Computed values

crystal & symmetry & case & theory & remark & result \\
\hline
β-Ga$_2$O$_3$ & - & substitutional molybdenum impurity at the gallium site, defect charge +1, spin quantum number 1, Ga lattice site coordinated to 6 O, ⟨d⟩ = 2.00 Å, point symmetry approx. C1 & PBEsol on HSE06 geometries & - & net spin on all the Ga atoms 0.08 electrons; net spin on all the Mo atoms 1.53 electrons; net spin on all the O atoms 0.39 electrons \\
zinc-blende GaP & F-43m & Pd on Ga's site, charge 0, spin 3/2, about Td symmetry & DD-PBE0 on HSE06 geometries & the ground state is unsure & net spin on all the Ga atoms 0.35 electrons; net spin on all the P atoms 1.79 electrons; net spin on all the Pd atoms 0.86 electrons \\
wurtzite GaN & - & zinc–vacancy defect pair ($\mathrm{Zn_{Ga}}$–$\mathrm{V_{Ga}}$), defect charge -1, electron spin 3/2, point symmetry ~C1 & HSE06 & - & net spin on all the Ga atoms -0.04 electrons; net spin on all the N atoms 3.03 electrons; net spin on all the Zn atoms 0.01 electrons \\